HSE06-D3(BJ)//r²SCAN+rVV10 run on bare AlAs(110), reaction Te (adatom) + As (top layer) → Te (top layer) + As (adatom) (an adatom's exchange into the top layer), in-plane supercell area 1.36 nm² (remark: not checked against measurements) finished: energy of the products relative to the reactants = 0.18 eV, energy of reaction to the product, lowest-energy site found = 0.17 eV
HSE06 ΔSCF on r²SCAN+rVV10 geometries run on OH/H-terminated Si0.5Ge0.5(100) (OH on Si and H on Ge of each dimer, alternating sides along the row), B atom (bonded to 3 Cl, and to O of the surface) of intact adsorbed BCl3, surface coverage 0.82 nm⁻² (remark: its lab check passed, but had no case like this; one random arrangement of the alloy) finished: B 1s core ionization energy (relative to the vacuum level of the surface with no adsorbate, calibrated using one experimental peak) = 197.79 eV
r²SCAN+rVV10 on rev-vdW-DF2 geometries run on Co(0001) (clean surface), ordered monolayer of the carboxylic acid C12H25NO2 (R-COOH → RCOO* + ½ H2, R = 11-aminoundecyl) (remark: this kind of calculation missed its lab check) finished: grafting density giving the lowest per-molecule energy (of 3.81, 4.76 and 5.44) = 4.76 molecules/nm²
ωB97X-D3(BJ) run on TS of the ligand exchange GeCl(CH3)3(g) + Al(CH3)3(g) → Ge(CH3)4(g) + Al(CH3)2Cl(g), singlet-state reaction finished: imag. freq. (abs. value) = 216 cm^-1, q_Hirshfeld (first reactant fragment) = 0.17 e
r²SCAN + harmonic transition-state theory run on orthorhombic MoN (molybdenum nitride) in Pnma, interstitial P (P_{i}) diffusion, resting configuration: P substituting for N, displaced N atom pushed off its site, minimum-diffusivity direction [100] (remark: not checked against measurements; the small cell strains the interstitial, raising its energy; the small cell strains the saddle, raising its energy; one saddle of the network is mostly a move of host atoms, with an assumed prefactor; a lower path may have been missed; most of the impurity would be trapped at vacancies, so a measured diffusivity would be lower; reaching this path from the most stable site may cost more) finished: log₁₀ D (D in m²/s) at 100 °C = -58.4, log₁₀ D (D in m²/s) at 400 °C = -35.3, log₁₀ D (D in m²/s) at 800 °C = -24.7, activation energy for diffusion from the Arrhenius slope at 400 °C = 3.83 eV, log10 D0 (D0 in m²/s, T = 400 °C) = -6.6
r²SCAN ΔSCF on r²SCAN+rVV10 geometries run on amorphous Al2O3 with a surface OH density of 7.2 nm⁻², N atom (in C11H24N3Zr; bonded to 2 C and Zr; accepting an H bond from O; one of 2 alike) of reacted ZrCp(NMe2)3 (turned into C11H24N3Zr (with H from the slab, on O)), surface coverage 0.45 nm⁻² (remark: its lab check passed, but had no case like this; one small patch, and a learned potential made the glass; the surface is metastable, as it has a lower form; other products may be lower) finished: N 1s core ionization energy (relative to the vacuum level of the surface with no adsorbate, calibrated using one experimental peak) = 402.95 eV
r²SCAN+rVV10 run on Sc-doped wurtzite ZnO with Sc on 8.33% of cation sites and charge-compensating vacancies on 4.17% of cation sites, no applied stress, one SQS realization with cell contents Zn42Sc4O48, uniformly poled (one domain) (remark: not checked against measurements) finished: e31 piezoelectric coefficient = -0.56 C/m2, e15 piezoelectric coefficient = -0.42 C/m2, thin-film piezoelectric stress constant e31,f (clamped) = -1.76 C/m2
r2SCAN run on a-InGaZnO (In:Ga:Zn = 1:1:4), O atom (bonded to 2 In, 1 Ga and 1 Zn; 3.10 Å from the defect) at an O vacancy (charge +2; the missing O was bonded to 2 In and 2 Zn; nearest metals Zn at 2.2 Å, Zn at 2.2 Å, Ga at 2.7 Å, In at 2.8 Å and In at 2.9 Å) (remark: such values missed their lab check; a learned potential made the glass) finished: C_Q (e²qQ/h) of ¹⁷O = 2.18 MHz, EFG asymmetry parameter η = 0.30